r2SCAN meta-GGA predicts that a (010)-oriented surface of ordered Mg0.2Cd0.6Hg0.2Te (Cm) (thickness t = 9.2 Å) has an average nearest-neighbor distance of 2.778 Å, an extent of the slab's atomic coordinates along the surface normal of 7.531 Å and a minimum distance between any two atoms of 2.744 Å. DFT (PBEsol) gives Al3GaBAs5 (Imm2) a vL (polycrystal) of 5.735 km/s, a transverse acoustic velocity vT in polycrystalline form of 3.267 km/s and a Debye temperature (elastic) of 392.4 K. r2SCAN meta-GGA predicts that BaSbO3 (R-3) has a formation energy of -2.27 eV atom⁻¹. r2SCAN meta-GGA predicts that a Ni-on-Ru substitution in Co3Ru3MoW (P-6m2) (substituted fraction x = 1/9) has a length of lattice vector a of 5.273 Å, a cell length c of 4.178 Å, an average distance from the dopant site to its 12 nearest neighbors of 2.595 Å and a relative change in volume per atom of -1.184 %.